Computed values

Crystal & Case & Functional & Shortest Si–F bond [Å] & Longest bonded Si–F distance [Å] & R_Si–O [Å] \\
\hline
gaseous (SiF3)2O⁺ & doublet, cation of: hexafluorodisiloxane & ωB97X-D3(BJ) & 1.539 & 1.546 & 1.779 \\